{"formula": "Rb₂MgSnO₄", "sg": "P2/m, monoclinic", "xc": "r2SCAN", "cell volume per atom [Å3/atom]": 14.4}
{"formula": "Ruddlesden-Popper Sr2TiO4", "sg": "I4/mmm", "xc": "r2SCAN", "separation ΔE between the top valence band and the next lower band at the hole band edge [eV]": 0.22, "smallest splitting between the lowest and next conduction bands near the conduction band minimum [eV]": 0.76, "minimum splitting between the top two valence bands near the VBM [eV]": 0.13}
{"formula": "PdZnBi", "sg": "F4̄3m, cubic", "xc": "PBEsol", "formation energy [eV per atom]": -0.22}
{"formula": "MgPd6BBi", "sg": "P42/mmc", "xc": "a learned potential, at 300 K with vibrations, on a structure that the potential relaxed and DFT didn't", "volume at 300 K from a machine-learned potential including vibrational effects [Å3/atom]": 15.21}